First-principles data

## 4H-ZnS (P63mc), P63mc starting geometry
GGA-PBEsol results
energy relative to the zinc blende structure: 1.39 meV/atom